formula & system & functional & remark & result \\
\hline
SiO2 on Si(001) (model 4) & Si dangling bond (backed by three Si, a centre of the Pb family) near the interface, 1.3 Å into the Si from interface 1, total charge 0, reaction: Si• + H2 → Si-H + H & r2SCAN+rVV10 & one path at one site in one model; the released atom ends up bonded, not free; the same calculation in HSE06 missed its lab check & relative energy of the initial state (zero: separated neutral dangling bond and H$_2$ gas molecule) 0.31 eV; E$_{TS}$ relative to neutral DB + H$_2$(g) 0.83 eV; final-state energy on the reaction path, measured from the unreacted neutral dangling bond and isolated H$_2$ 0.44 eV; reaction energy at infinite separation of reactants and products 1.20 eV \\
Si dangling bond (backed by three Si) near the interface of HfO2/SiO2 on Si(001) (model 2) & 0.6 Å into the Si from interface 1, the upper (001) face of Si against SiO2, total charge 0, reaction: Si• + H2 → Si-H + H & HISS & one path at one site in one model; the same calculation in HSE06 missed its lab check & relative energy of the initial state (zero: separated neutral dangling bond and H$_2$ gas molecule) -0.01 eV; E$_{TS}$ relative to neutral DB + H$_2$(g) 1.09 eV; reaction energy at infinite separation of reactants and products 1.02 eV \\
C dangling bond (backed by three Si) near the interface of nitrided SiO2 on 4H-SiC(11-20) & 0.7 Å into the 4H-SiC from interface 2, total charge 0, reaction: C• + H2 → C-H + H & r2SCAN+rVV10 & one path at one site in one model; the same calculation in HSE06 missed its lab check & relative energy of the initial state (zero: separated neutral dangling bond and H$_2$ gas molecule) -0.11 eV; E$_{TS}$ relative to neutral DB + H$_2$(g) 0.46 eV; final-state energy on the reaction path, measured from the unreacted neutral dangling bond and isolated H$_2$ 0.04 eV; reaction energy at infinite separation of reactants and products 0.21 eV \\